DFT results

## an antiparallel bilayer of SnSe2 in AbC AcB stacking, under a vertical pressure of 2 GPa, sites lettered from the bottom, anions in capitals
rev-vdW-DF2 with spin-orbit coupling results
remark: not checked against measurements
mean electrostatic potential at the upper layer's atoms minus the lower's: 52.6 mV

## α-In2Se3 vdW bilayer stacked AbBcA BaCcB with fourfold coordination in the two outer cation planes, anion sites in capitals, lowest plane first, at a biaxial strain of -4%
HSE06 on r2SCAN+rVV10 geometries results
remark: not checked against measurements; a layer's own planes slip at some shifts, so it may keep its form only by symmetry
mean electrostatic potential at the upper layer's atoms minus the lower's: 11.2 mV

## AbC/AcB structure of antiparallel (AP) bilayer PtS2, 4 GPa pressure applied perpendicular to the layers, first letter is the lowest site, anion sites in capitals
rev-vdW-DF2 with spin-orbit coupling results
remark: not checked against measurements
mean electrostatic potential at the upper layer's atoms minus the lower's: 147.2 mV

## AbC/AcB structure of antiparallel (AP) bilayer HfS2, 2 GPa pressure applied perpendicular to the layers, first letter is the lowest site, anion sites in capitals
HSE06 on r2SCAN+rVV10 geometries results
remark: not checked against measurements
mean electrostatic potential at the upper layer's atoms minus the lower's: 16.5 mV